Calculated properties

[optPBE-vdW] Cu2In2Te3S (C2, No. 5): volume per atom = 29.1 Å^3/atom
[SCAN+rVV10] LaIBr (P21/m, No. 11): volume per atom = 36.9 Å^3/atom
[PBEsol] ZrTiV3Ir (R3m, No. 160): volume per atom = 15.3 Å^3/atom
[r²SCAN+D4] Ca2LaSbO6 (P21/c, No. 14): volume per atom = 13.9 Å^3/atom
[PBEsol] SnSi8C (Cm): volume per atom = 18.9 Å^3/atom
[HSE06] Pb3SnS3Se (R3m): volume per atom = 26.7 Å^3/atom
[EAM (force field)] Co2Pd2Ni5 (C2/m, No. 12): volume per atom = 11.9 Å^3/atom
[HSE06] Mg3ZnS3Te (Pmm2, No. 25): volume per atom = 24.2 Å^3/atom
[r²SCAN] Zn2Se3O (Pn-3m): volume per atom = 18.3 Å^3/atom
[r²SCAN] MgNi6AsP3 (Amm2, No. 38): volume per atom = 12.1 Å^3/atom
[r²SCAN] SnGe6SeS4Te2 (Imm2, No. 44): volume per atom = 24.3 Å^3/atom
[r²SCAN] V7Mo2 (C2/m): volume per atom = 13.8 Å^3/atom